ZnSb(100) on a SrTiO3(100) substrate by r2SCAN+rVV10 → work of separation 0.359 J m⁻², shortest interfacial contact distance 3.03 Å, dipole potential step across the interface -0.454 eV
Au(111) on a Th3P4(110) substrate, coincidence cell 2 by r2SCAN+rVV10 (remark: this method failed a lab check: work of separation) → work of separation 1.87 J m⁻²
SnSe2(0001) on a Ta3N5(001) substrate by r2SCAN+rVV10 → work of separation 0.580 J m⁻², shortest interfacial contact distance 2.83 Å, dipole potential step across the interface 0.470 eV
Pm-3m PrCd(111) on P63/mmc Re(0001) by r2SCAN+rVV10 → work of separation 2.80 J m⁻², shortest interfacial contact distance 2.81 Å, contact potential difference Φ(PrCd) − Φ(Re) -1.44 eV
ZrAl3(001) on a Ti(0001) substrate, coincidence cell 4 by r2SCAN+rVV10 → work of separation 4.10 J m⁻², shortest interfacial contact distance 2.55 Å, contact potential difference Φ(ZrAl3) − Φ(Ti) -0.417 eV
Al(111) on a La2SiO5(100) substrate by r2SCAN+rVV10 (remark: this method failed a lab check: work of separation) → work of separation 1.03 J m⁻²
Na(110) on a Th(110) substrate, coincidence cell 4 by r2SCAN+rVV10 → work of separation 0.899 J m⁻², shortest interfacial contact distance 3.68 Å, contact potential difference Φ(Na) − Φ(Th) -0.248 eV
hexagonal C(0001) on a CdTe(110) substrate by r2SCAN+rVV10 (remark: this method failed a lab check: work of separation) → work of separation 0.202 J m⁻²
SrO(100) on a Bi2GeTe4(0001) substrate by r2SCAN+rVV10 → work of separation 0.335 J m⁻², shortest interfacial contact distance 3.49 Å, dipole potential step across the interface -0.537 eV
PbS(100) on a Cu2HgSiTe4(001) substrate by r2SCAN+rVV10 → work of separation 0.552 J m⁻², shortest interfacial contact distance 2.26 Å, dipole potential step across the interface -0.617 eV
ScN(100) on a hexagonal BN(0001) substrate by r2SCAN+rVV10 → work of separation 0.423 J m⁻², shortest interfacial contact distance 3.29 Å, dipole potential step across the interface 0.384 eV
Fm-3m NaCl(100) on I-42m Ag2ZnSnS4(110), fit 2 by r2SCAN+rVV10 → work of separation 0.212 J m⁻², shortest interfacial contact distance 2.62 Å, dipole potential step across the interface -1.00 eV
P-4m2 CdZnTe2(001) [zincblende (100)] on P4mm BaTiO3(100) by r2SCAN+rVV10 → work of separation 0.651 J m⁻², shortest interfacial contact distance 2.05 Å, dipole potential step across the interface 0.794 eV
SrZnO2(001) on a CuInSe2(101) substrate by r2SCAN+rVV10 → work of separation 0.954 J m⁻², shortest interfacial contact distance 2.10 Å, dipole potential step across the interface -0.813 eV
ThS2(001) on a ThSe2(001) substrate by r2SCAN+rVV10 → work of separation 1.64 J m⁻², shortest interfacial contact distance 2.81 Å, dipole potential step across the interface -0.278 eV
Mg2NF(001) on an YSF(10-10) substrate by r2SCAN+rVV10 → work of separation 0.647 J m⁻², shortest interfacial contact distance 2.18 Å, dipole potential step across the interface -0.996 eV